{"formula": "threefold-coordinated Ga atom with one dangling bond and three N neighbours, near the interface between SiO2 and the polar faces of Al0.25Ga0.75N", "case": "0.6 Å into the Al0.25Ga0.75N from interface 1, the metal face, (0001), of Al0.25Ga0.75N against SiO2, total charge 0, reaction: Ga-H + H′2 → Ga-H′ + HH′", "xc": "HSE06", "remark": "one path at one site in one model; more than one step, with one saddle converged; not checked against measurements", "forward energy barrier [eV]": 0.57, "activation energy for the reverse reaction, E_a,r [eV]": 0.57}
{"formula": "regular Si-N bond near the interface of Si3N4-covered polar Al0.25Ga0.75N faces", "case": "1.1 Å into the amorphous Si3N4 from interface 2, the N face, (000-1), of Al0.25Ga0.75N against Si3N4, total charge 0, reaction: among the atoms of Si-N + a free H atom, a step that forms N-H", "xc": "r2SCAN+rVV10", "remark": "one path at one site in one model; a more direct path may be much lower; an end point may not be fully relaxed; the start is hardly a minimum; the climb out of an intermediate well exceeds this barrier; more than one step, with one saddle converged; not checked against measurements", "forward energy barrier [eV]": 0.01}
{"formula": "silicon dangling bond with two Si neighbors and one O neighbor, near the interface between Si(001) and HfSiO4", "case": "0.7 Å into the Si from interface 1, the upper (001) face of Si against HfSiO4, total charge -1, reaction: Si-H → H in one of that atom's back bonds", "xc": "HSE06", "remark": "one path at one site in one model; a carrier stays in the bands, so the reacting atoms have another charge; this method missed its lab check", "forward energy barrier [eV]": 2.02}
{"formula": "O vacancy near the SiO2/Si(001) interface (model 3)", "case": "0.9 Å into the Si from interface 1, total charge 0, reaction: among the atoms of Si-Si + NH3, a step that breaks N-H and forms Si-H", "xc": "HISS", "remark": "one path at one site in one model; a more direct path may be much lower; not checked against measurements", "forward energy barrier [eV]": 0.43, "activation energy for the reverse reaction, E_a,r [eV]": 0.97}
{"formula": "V_O defect in the interface region of a-HfO2 on a-SiO2", "case": "5.6 Å into the amorphous HfO2 from interface 2, total charge +1, reaction: H in the O vacancy → the vacancy + H on a nearby anion", "xc": "HSE06", "remark": "one path at one site in one model; not checked against measurements", "forward energy barrier [eV]": 3.14}
{"formula": "N vacancy close to the GaN(0001)/HfO2 interface", "case": "1.5 Å into the GaN from interface 1, the Ga face, (0001), of GaN against HfO2, total charge +1, reaction: the N vacancy + H2 → 2 H on its cations", "xc": "r²SCAN", "remark": "one path at one site in one model; the start was held apart, and is no minimum; a doubtful saddle; may include a change elsewhere in the stack; no saddle lies above both ends; the climb out of an intermediate well exceeds this barrier; more than one step, with one saddle converged; not checked against measurements", "forward energy barrier [eV]": 0.00}
{"formula": "SiO2 layer on Si0.5Ge0.5(001) strained to match silicon in-plane", "case": "Si dangling bond (backed by two Si and one Ge, a model of the Pb1 centre) near the interface, 1.0 Å into the Si0.5Ge0.5 from interface 1, total charge 0, reaction: Si• + NH3 → Si-NH2 + H", "xc": "LC-ωPBE", "remark": "one path at one site in one model; the bonds that change differ from those named; the released atom ends up bonded, not free; not checked against measurements", "forward energy barrier [eV]": 1.88}
{"formula": "a Si dangling bond (backed by three C) near the interface of SiO2 on the polar faces of 4H-SiC", "case": "0.8 Å into the 4H-SiC from interface 1, the Si face, (0001), of 4H-SiC against SiO2, total charge 0, reaction: Si-F → bare Si + F in a nearby bond", "xc": "HISS", "remark": "one path at one site in one model; the bonds that change differ from those named; not checked against measurements", "forward energy barrier [eV]": 2.10, "activation energy for the reverse reaction, E_a,r [eV]": 0.33, "reaction energy (negative = exothermic) [eV]": 1.77}
{"formula": "regular Si–O bond near the SiO2/Si0.75Ge0.25(001) interface, with the Si0.75Ge0.25 strained to Si", "case": "0.8 Å into the amorphous SiO2 from interface 1, total charge 0, reaction: among the atoms of Si-O + HCl, a step that breaks Cl-H and forms Si-Cl and O-H", "xc": "r2SCAN+rVV10", "remark": "one path at one site in one model; a more direct path may be much lower; not checked against measurements", "forward energy barrier [eV]": 1.30, "activation energy for the reverse reaction, E_a,r [eV]": 0.08}
{"formula": "regular Al-O bond near the interface of Al2O3 on GaN(0001)", "case": "1.1 Å into the amorphous Al2O3 from interface 2, the N face, (000-1), of GaN against Al2O3, total charge 0, reaction: among the atoms of Al-O + HF, a step that breaks Al-O and O-H and forms Al-O and O-H", "xc": "RPBE", "remark": "one path at one site in one model; a more direct path may be much lower; more than one step, with one saddle converged; not checked against measurements", "forward energy barrier [eV]": 2.09, "activation energy for the reverse reaction, E_a,r [eV]": 1.72}
{"formula": "oxygen vacancy close to the interface between amorphous SiO2 and (-201) β-Ga2O3", "case": "0.4 Å into the amorphous SiO2 from interface 1, total charge +1, reaction: H in the O vacancy → the vacancy + H on a nearby anion", "xc": "r²SCAN", "remark": "one path at one site in one model; an end point may not be fully relaxed; the path dips below its start; more than one step, with one saddle converged; not checked against measurements", "forward energy barrier [eV]": 2.71}
{"formula": "O vacancy close to the interface between Al2O3 and the cation-terminated (001) surface of In0.5Ga0.5As", "case": "1.0 Å into the amorphous Al2O3 from interface 1, the upper cation-terminated (001) face of In0.5Ga0.5As against Al2O3, total charge 0, reaction: the O vacancy + H2 → 2 H on its cations", "xc": "HSE06", "remark": "one path at one site in one model; not checked against measurements", "forward energy barrier [eV]": 0.38, "activation energy for the reverse reaction, E_a,r [eV]": 1.70, "reaction energy (negative = exothermic) [eV]": -1.32}
{"formula": "threefold-coordinated Ga atom with one dangling bond and three N neighbours, near the interface between SiO2 and the polar faces of GaN", "case": "0.7 Å into the GaN from interface 1, the Ga face, (0001), of GaN against SiO2, total charge 0, reaction: among the atoms of Ga-F + H2O, a step that breaks Ga-O, Ga-F and O-H and forms Ga-O, Ga-O and F-H", "xc": "HSE06", "remark": "one path at one site in one model; a more direct path may be much lower; an end point may not be fully relaxed; may include a change elsewhere in the stack; not checked against measurements", "forward energy barrier [eV]": 1.47, "activation energy for the reverse reaction, E_a,r [eV]": 0.08}
{"formula": "undercoordinated As with two Ga neighbours and one As neighbour near the Al2O3/GaAs(001) interface with an As-terminated GaAs", "case": "1.2 Å into the GaAs from interface 1, the upper As-terminated (001) face of GaAs against Al2O3, total charge 0, reaction: As-H → bare As + H on a nearby anion", "xc": "r²SCAN", "remark": "one path at one site in one model; not checked against measurements", "forward energy barrier [eV]": 1.54, "activation energy for the reverse reaction, E_a,r [eV]": 1.07, "reaction energy (negative = exothermic) [eV]": 0.47}
{"formula": "V_O near the interface of amorphous SiO2 deposited on monolayer MoS2", "case": "8.0 Å into the amorphous SiO2 from interface 1, total charge 0, reaction: Si-Si + H2O → Si-OH + H-Si", "xc": "r2SCAN+rVV10", "remark": "one path at one site in one model; may include a change elsewhere in the stack; not checked against measurements", "forward energy barrier [eV]": 0.90, "activation energy for the reverse reaction, E_a,r [eV]": 2.99, "reaction energy (negative = exothermic) [eV]": -2.09}